Compound	Symmetry	System	Method	Remark	Valence band maximum below the vacuum level [eV]
(110)-oriented Ge3O12Sb4 surface	I-43d, no. 220	terminated by O over half a layer of Sb, O and Ge, from the bulk band edges	HSE	-	7.20
(110)-oriented pyrochlore In2Mn2O7 surface	-	terminated by half a layer of MnIn over 2 O, from the bulk band edges	r2SCAN+U	-	6.24
(101)-oriented ordered Ge0.75Si0.25 surface	P-4m2, no. 115	terminated by half a layer of Ge over GeSi, from the bulk band edges	r²SCAN	-	4.83
Ca2HfS4	Cmmm	(010) surface, ending in half a plane of HfS2 over S, from the bulk band edges	HSE	-	6.67
monoclinic Dy2O3	C2/m	(100) surface, ending in half a plane of O over DyO, from the bulk band edges	r²SCAN	4f levels left out	6.56
(100)-oriented C16H12CdCl2N4O2 surface	C2/c, no. 15	terminated by H over H and C, from the bulk band edges	HSE	-	6.38
MgCdSi2P4	I-4	(001) surface, ending in half a plane of P over CdSi, from the bulk band edges	r²SCAN	-	5.99
(001)-oriented AgAl5Se8 surface	P-42m, no. 111	terminated by half a layer of Ag over 2 Se, from the bulk band edges	r2SCAN+rVV10	-	5.32
La3AlO6	Cmc21	(130) surface, ending in O over La, from the bulk band edges	HSE	-	5.50
(100)-oriented FeO6PdTe surface	P4_2nm, no. 102	terminated by O over 2 O, from the bulk band edges	HSE	-	7.81
Ga8BiAs7	F-43m	(100) surface, ending in half a plane of Ga over BiAs3, 4 Ga and 4 As, from the bulk band edges	HSE	-	4.28
(0001)-oriented delafossite AgLuO2 surface	-	terminated by half a layer of Ag over O, from the bulk band edges	r²SCAN	-	4.22